{"compound": "orthorhombic Al3As2Sb", "space_group": "Imm2", "method": "PBEsol", "formation energy from the elements [eV atom⁻¹]": -0.32}
{"compound": "cubic Ga4As3N", "space_group": "P-43m", "system": "substitutional Se on the As site, 1 out of 12", "method": "PET-MAD-S 1.6 (machine-learned potential)", "energy of substitution [eV]": -0.53}
{"compound": "Pt2Ga3", "space_group": "P-3m1", "system": "Ni substituting for Pt, 1 in 12", "method": "r²SCAN+rVV10", "density of electronic states g(E) within roughly 0.4 eV on either side of the Fermi level [states/eV per atom]": 0.212}
{"compound": "InTaO4 (indium tantalate)", "system": "(001)-oriented slab, ≈8-Å-thick layer", "method": "PBE", "calculated band-gap energy [eV]": 2.65}
{"compound": "Cs2LiCoF6", "space_group": "R-3m", "method": "PBEsol", "formation energy from the elements [eV atom⁻¹]": -2.46}
{"compound": "(100) orthorhombic ordered PtGe0.5Si0.5 surface", "space_group": "Pmn21", "system": "7.3 Å slab", "method": "PBEsol+SOC", "E_vac − E_F [eV]": 4.76}
{"compound": "hexagonal VNbS4", "space_group": "P-6m2", "system": "substitutional W on the Nb site, 1 out of 4", "method": "rVV10", "density of electronic states g(E) within roughly 0.4 eV on either side of the Fermi level [states/eV per atom]": 0.512, "spin polarisation of the electronic states near the Fermi level [%]": -17.98, "M_tot per cell [μB]": 3.787, "maximum local spin moment [μB]": 0.892}
{"compound": "monoclinic Ga3Al3As2P4", "space_group": "Cm", "method": "AM05", "remark": "doubtful: it includes the strain energy of another functional's geometry", "formation energy from the elements [eV atom⁻¹]": -0.43}